Calculations on an ordered alloy with Sc on 1 of 16 Ru sites in Ru (space group P63/mmc) (neutral Ru15Sc cell of symmetry P-6m2, in tension along [0001], other stresses relaxed) with r²SCAN (remark: run without spin, though a magnetic state lies lower at the highest stress) yield a length of the most stretched Ru–Ru bond at 0% tensile strain of 2.672 Å, a length of the most stretched Ru–Ru bond at 1% tensile strain of 2.690 Å, a length of the most stretched Ru–Ru bond at 2.5% tensile strain of 2.721 Å, a length of the most stretched Ru–Ru bond at 5% tensile strain of 2.777 Å, a length of the most stretched Ru–Ru bond at 7.5% tensile strain of 2.851 Å and a length of the most stretched Ru–Ru bond at 10% tensile strain of 2.960 Å.